First-principles data

[r2SCAN molecular dynamics] fluorinated α-Al2O3(0001), with 15.3 bridging F per nm², recoil ejection of F from the surface, kick along the outward normal to the F atom, which has 2 F-Al bonds to the surface and is outermost, 1.37 nm² cell at 0 K, one trajectory after a recoil of 9.357 eV: force pulling the F atom back toward the surface at 5.65 fs = 3.83 eV/Å, force pulling the F atom back toward the surface at 11.98 fs = 3.91 eV/Å, force pulling the F atom back toward the surface at 18.1 fs = 3.18 eV/Å, force pulling the F atom back toward the surface at 26.81 fs = 2.35 eV/Å, force pulling the F atom back toward the surface at 37.33 fs = 1.42 eV/Å, force pulling the F atom back toward the surface at 49.78 fs = 0.76 eV/Å
[r2SCAN molecular dynamics] fluorinated MgO(111), with 13.1 bridging F per nm², recoil ejection of F from the surface, single trajectory, topmost F bonded to 3 Mg atoms of the slab and given 9.176 eV of kinetic energy along the outward normal, 0.91 nm² supercell, T = 0 K (remark: the fragment may still share charge with the slab where its flight was stopped): force pulling the F atom back toward the surface at 5.68 fs = 3.11 eV/Å, force pulling the F atom back toward the surface at 11.91 fs = 3.60 eV/Å, force pulling the F atom back toward the surface at 17.83 fs = 3.05 eV/Å, force pulling the F atom back toward the surface at 26.1 fs = 2.28 eV/Å, force pulling the F atom back toward the surface at 35.95 fs = 1.57 eV/Å, force pulling the F atom back toward the surface at 45.47 fs = 0.90 eV/Å
[r2SCAN molecular dynamics] initially clean TiN(100) surface with F added to a coverage of 11.2 × 10¹⁴ cm⁻², recoil ejection of F from the surface, 0.71 nm² slab at 0 K, outermost F with 1 bond to substrate Ti, launched at 6.43 eV along the outward normal, single run: force pulling the F atom back toward the surface at 7.01 fs = 4.13 eV/Å, force pulling the F atom back toward the surface at 15.71 fs = 2.95 eV/Å, force pulling the F atom back toward the surface at 25.03 fs = 2.03 eV/Å, force pulling the F atom back toward the surface at 39.22 fs = 0.77 eV/Å, force pulling the F atom back toward the surface at 55.82 fs = 0.25 eV/Å